Computed values

* Mn6GeSi(113) in P4/mmm: r²SCAN vacuum work function 4.36 eV
* InGeO3 in P-31m: r²SCAN ρ 5.36 g/cm³, decomposition energy ΔEd (compound minus competing phases) 82 meV/atom, cohesion energy 4.63 eV per atom
* Y2O2Te in I4/mmm: r²SCAN magnetization M 0.00 μ_B/atom
* inverse spinel NiFe2O4 in Imma: spin-polarised G₀W₀@HSE06 (with PBEsol+U's spin-orbit coupling added) splitting between majority- and minority-spin CBMs (HSE06-based G0W0, SOC included) 0.69 eV, fundamental gap from one-shot GW on top of HSE06 including spin–orbit effects 3.33 eV, onset of unoccupied d states measured from EC (G0W0+SOC, HSE06 starting point) 0.00 eV